Computed values

With PBEsol on r²SCAN geometries, we obtain for Bi_Zr substitutional defect in amorphous ZrB2 (unweighted average over sites) (remark: not checked against measurements; a learned potential made the glass; sites were chosen for an easy hop of the host's atom) a binding energy to a neighboring Zr vacancy (positive = attractive) of 0.45 eV, a vacancy exchange barrier with a neighboring Zr vacancy of 1.00 eV and an Ea(vacancy hop) − Ea(Zr self-hop), from barrier difference minus vacancy binding of -1.07 eV. Calculations on Ta_Zr substitutional defect in amorphous Zr41Si11N48 (unweighted average over sites) with RPBE on r²SCAN geometries (remark: not checked against measurements; a learned potential made the glass; sites were chosen for an easy hop of the host's atom) yield a binding energy to a neighboring Zr vacancy (positive = attractive) of 0.02 eV. Calculations on Nb_Zr substitutional defect in amorphous Zr41Si11N48 (unweighted average over sites) with PBEsol on r²SCAN geometries (remark: not checked against measurements; a learned potential made the glass; sites were chosen for an easy hop of the host's atom) yield a binding energy to a neighboring Zr vacancy (positive = attractive) of 0.04 eV.